Computed values

With revTPSS, we obtain for Nb<sub>4</sub>Ti<sub>4</sub>Si<sub>5</sub>Ge<sub>3</sub> (Pm) (+0.75% uniaxial strain parallel to [100]) an electronic DOS in a window of about ±0.4 eV centered on the Fermi energy of 0.534 states/eV per atom.
Calculations on Zn<sub>6</sub>HfSrGe<sub>3</sub> (P-6) (ε<sub>biax</sub> = -0.8% in the (0001) plane) with DFT (PBE) yield an electronic DOS in a window of about ±0.4 eV centered on the Fermi energy of 0.244 states/eV per atom.
With DFT (PBE), we obtain for Cu<sub>7</sub>MnSb<sub>4</sub> (Amm2) (+2% uniaxial strain parallel to [001]) an electronic DOS in a window of about ±0.4 eV centered on the Fermi energy of 0.402 states/eV per atom, a near-E<sub>F</sub> spin polarization of -15.85 %, a largest single-site spin moment (m<sub>max</sub>) of 3.189 Bohr magnetons, a strain energy of 1.812 meV per atom and a uniaxial stress (+ tensile, − compressive) of 1.801 GPa.
With DFT-LDA, we obtain for AlB<sub>5</sub>N<sub>5</sub>P (P3m1) an electronic DOS in a window of about ±0.4 eV centered on the Fermi energy of 0.145 states/eV per atom.
With PW91, we obtain for IrCoRu<sub>2</sub>Si<sub>8</sub> (R3m) an electronic DOS in a window of about ±0.4 eV centered on the Fermi energy of 0.416 states/eV per atom.
Calculations on In<sub>9</sub>ScLa<sub>2</sub> (P-3m1) (ε<sub>biax</sub> = +3% in the (0001) plane) with DFT (PBE) yield an electronic DOS in a window of about ±0.4 eV centered on the Fermi energy of 0.518 states/eV per atom.
Calculations on AlMn<sub>3</sub>Mg<sub>2</sub>Se<sub>8</sub> (R-3m) (ε<sub>biax</sub> = +2% in the (11-20) plane) with DFT (PBEsol) yield an electronic DOS in a window of about ±0.4 eV centered on the Fermi energy of 0.385 states/eV per atom, a near-E<sub>F</sub> spin polarization of 58.63 %, a largest single-site spin moment (m<sub>max</sub>) of 3.737 Bohr magnetons, a strain energy of 5.179 meV per atom and an average in-plane stress (σ<sub>xx</sub> + σ<sub>yy</sub>)/2 (tensile > 0) of 1.945 GPa.
With WC, we obtain for MoW<sub>3</sub>Ta<sub>2</sub>C<sub>6</sub> (Cm) an electronic DOS in a window of about ±0.4 eV centered on the Fermi energy of 0.423 states/eV per atom.